Calculated properties

## cubic Li2S(111) on tetragonal Ca4P2O(101)
r2SCAN+rVV10 with HSE06 band edges results
valence band offset ΔEv (positive if lower in Ca4P2O): -1.94 eV
conduction band offset ΔEc (positive if lower in Ca4P2O): 0.344 eV